Calculated properties

Crystal & System & Theory & Remark & Vertical ionization energy from occupied level 31 (counted from the HOMO, degenerate levels as one) [eV] & Vertical ionization energy from occupied level 32 (counted from the HOMO, degenerate levels as one) [eV] & Vertical ionization energy from occupied level 33 (counted from the HOMO, degenerate levels as one) [eV] & Vertical ionization energy from occupied level 34 (counted from the HOMO, degenerate levels as one) [eV] & Vertical ionization energy from occupied level 35 (counted from the HOMO, degenerate levels as one) [eV] & Vertical ionization energy from occupied level 36 (counted from the HOMO, degenerate levels as one) [eV] \\
\hline
gaseous MoCl5(thf) & name: pentachloro(tetrahydrofuran)molybdenum & G0W0@ωB97X-D3(BJ)//ωB97X-D3(BJ) & not checked against measurements & 24.4 & 24.5 & 24.7 & 25.4 & 25.6 & 33.1 \\